Computed values

Q: What does r2SCAN molecular dynamics give for the recoil ejection of Cu from the surface of initially clean Cu(111) with 6.1 F atoms added per nm² (outward kick perpendicular to the surface on the Cu atom (9 Cu-Cu plus 1 Cu-F surface bonds, 1.44 Å below the top atom), 0.66 nm² supercell at 0 K, one trajectory after 5.739 eV recoil) (remark: may be off, as the trajectory didn't conserve energy well)?
A: The backward pull on the Cu atom 14.01 fs into the trajectory is 2.07 eV/Å, the backward pull on the Cu atom 25.89 fs into the trajectory is 1.66 eV/Å, the backward pull on the Cu atom 41.42 fs into the trajectory is 1.17 eV/Å, the backward pull on the Cu atom 58.59 fs into the trajectory is 1.37 eV/Å, the backward pull on the Cu atom 74.61 fs into the trajectory is 1.42 eV/Å and the backward pull on the Cu atom 97.49 fs into the trajectory is 0.84 eV/Å.